W3Se4S2, two-dimensional structure by DFT (r2SCAN) (remark: doubtful: the cell and its end members may not have kept one structure) -> E_mix (reference: WS2 and WSe2 sheets of the same type) -1.616 meV per atom